Simulation summary

Q: What does r2SCAN give for Ti3Ir3Ge2Si in P-62m, #189?
A: The resistivity × MFP, worst axis is 29.3 ×10⁻¹⁶ Ω m².

Task: estimate the r2SCAN result for LaMn2Si2 in I4/mmm, #139.
Answer: g(E_F) 0.58 per eV per atom

Q: What does r2SCAN+U give for Ba3FeTa2O9 in C2/m?
A: The magnetic moment per atom is 0.0 μB per atom.

Q: What does r2SCAN give for V3W2Ru in P4/mmm, #123?
A: The reflectance (λ = 450 nm) is 58 %, the reflectance (λ = 550 nm) is 61 %, the reflectance (λ = 633 nm) is 61 % and the reflectance (λ = 650 nm) is 60 %.

Task: estimate the HSE06 result for CsAsS2 in C2/c, #15.
Answer: calculated bandgap energy 2.7 eV

Q: What does r2SCAN give for Mg2Cu3Ga4 in Fmmm, #69?
A: The lightness in the CIE L*a*b* color space is 89, the CIE 1976 a* coordinate is 1, the b* is 0.00 and the CIELAB chroma C* is 1.

Task: estimate the r2SCAN result for PrNi2Ge2 in I4/mmm.
Answer: real part of the dielectric function at 633 nm 1.9 and imaginary part of the dielectric function at 633 nm 9.4

Q: What does r2SCAN give for TaNb2Tc3 in P4/mmm, #123?
A: The absorption cross section per unit volume of a small sphere in water from 400 to 700 nm is 7.4 μm²/μm³ and the absorption cross section per unit volume of a small sphere in water from 700 to 1350 nm is 2.9 μm²/μm³.